Simulation summary

Crystal; Space group; Functional; ρλ figure of merit along the worst transport axis [×10⁻¹⁶ Ω m²]
CaY2Sn2; P4/mbm; r2SCAN meta-GGA; 46.2